1. Zr4S2Se5Te (space group P3m1): sX-LDA computed band gap 0.00 eV
2. Ni3PdInBi (space group P-6m2): r2SCAN density 10.84 g/cm³, mean distance to the nearest neighbour 2.546 Å, lattice constant a 4.465 Å, lattice constant c 5.378 Å, mean distance from the Pd site to its 11 nearest neighbours 2.805 Å